r2SCAN+SOC predicts that Mg2ScAg in P4mm has a ΔHf of -0.14 eV per atom.
DFT-PBEsol gives Lu4Te3SeS3 in C2 a ΔHf of -1.60 eV per atom.
DFT-r2SCAN predicts that MgMoAu2 in P4/mmm has a ΔHf of -0.08 eV per atom.
AM05 gives ordered Rb0.75K0.25H in Cmmm a ΔHf of -0.14 eV per atom.
DFT-HSE06 gives Rh2NiZn4 in I4/mmm a ΔHf of -0.45 eV per atom.
DFT-PBEsol gives Sr2AuSb in Fm-3m a ΔHf of -0.91 eV per atom.
DFT-PBEsol gives Hf4AuN2S in P-6m2 a ΔHf of -1.44 eV per atom.
DFT-r2SCAN gives YIrNiP2 in I-4m2 a ΔHf of -0.99 eV per atom.
PET-OMat-S (machine-learned potential) gives TiZrVSe6 in R3 (remark: doubtful: it includes the strain energy of another functional's geometry) a ΔHf of -1.01 eV per atom.
DFT-HSE06 gives MgLaSn2 in P4/mmm a ΔHf of -0.60 eV per atom.
WC gives HfTiSi in P4/nmm a ΔHf of -0.77 eV per atom.
DFT (LDA) gives ullmannite-type IrBiTe a ΔHf of -0.27 eV per atom.
DFT-r2SCAN gives KTlH2Br4 in I422 a ΔHf of -0.98 eV per atom.
MS-PBEl gives Ta2S5 in C2/m a ΔHf of -0.61 eV per atom.
DFT-PBEsol predicts that Ca2OSe in I-42d has a ΔHf of -2.35 eV per atom.
DFT-PBEsol gives CoPtSi2 in Pmn21 a ΔHf of -0.69 eV per atom.
DFT (LDA) predicts that Nb3Mo3Ge2Si in P-62m has a ΔHf of -0.48 eV per atom.
TM gives Ti3ZrC2As2 in P3m1 (remark: doubtful: it includes the strain energy of another functional's geometry) a ΔHf of -1.00 eV per atom.
DFT-r2SCAN predicts that Cd2HgSeTe2 in Cm has a ΔHf of -0.49 eV per atom.
DFT-r2SCAN predicts that TaW4N5 in Amm2 has a ΔHf of -0.39 eV per atom.
SevenNet-l3i5 (machine-learned potential) predicts that Ru3Al2Si in Cmmm has a ΔHf of -0.73 eV per atom.
DFT-r2SCAN predicts that MgAlNS in P4/mmm has a ΔHf of -0.77 eV per atom.
r2SCAN+rVV10 gives BaScCuTe3 in P21/m a ΔHf of -1.35 eV per atom.
PET-OMAD-S (machine-learned potential) gives Hg3ZnS2Se2 in Cmm2 a ΔHf of -0.32 eV per atom.